DFT results

MACE-MPA-0+D3(BJ) (machine-learned potential) gives Ga4NPAs2 (I-4) a formation energy per atom of -0.29 eV/atom.
DFT-PBEsol gives NaLiAl2O4 (C2221) a bulk modulus K of 85 GPa.
r²SCAN+rVV10 predicts that tin telluride (SnTe) (Fm-3m, #225) (on the lattice of GeTe) (remark: doubtful) has a DOS within ~0.2 eV of EF of 0.138 states/eV per atom.
revPBE predicts that Fe2Pt3Ni3 (Cmmm, #65) (+3% uniaxial strain along [010]) has a total magnetic moment per atom of 1.22 μ_B/atom.